Simulation summary

[r2SCAN+U] MnBiSbO6 (space group P-31c, trigonal): occupation n_5s per Sb atom = 0.7, VBM-referenced center of mass of the occupied Sb 5s partial DOS = -8.30 eV, occupation n_5p per Sb atom = 1.0, VBM-referenced center of mass of the occupied Sb 5p partial DOS = -5.17 eV, occupation n_2p per O atom = 5.0, VBM-referenced center of mass of the occupied O 2p partial DOS = -3.19 eV
[r²SCAN] Co3Ti2Ge2 (space group R3m, rhombohedral): occupation n_4p per Ge atom = 3.3, occupied Ge 4p band center relative to the Fermi level = -3.86 eV